Computed values

formula, symmetry, case, theory, remark, calculated E_gap [eV], lab value
rhombohedral Pb₂CGe, "R3m, rhombohedral", lattice parameters set to Sn₂CGe values, PBEsol, -, 0.00, -
orthorhombic Sb₂Te₃, "Pnma, orthorhombic", (100) in-plane biaxial strain of +2%, LDA, doubtful, 0.40, "Sb2Te3 (phase not stated): band gap = 0.3 eV (approximate value, p-type)"
tetragonal SnZr₂GeO₈, "P4̄m2, tetragonal", -, PBEsol, -, 1.00, -
In3AlSb4, Amm2, -, PBE, -, 0.00, -